First-principles data

HSE06 run on ordered Hf0.5Zr0.5O2 in Pc, monoclinic, N_O–Ta_Hf, ordered alloy, ground-state structure in each charge state (remark: not checked against measurements) finished: relaxation volume at charge -1, Fermi level at the top of the valence band = 1.0 Å^3, relaxation volume for q = -1, EF at the CBM = -0.7 Å^3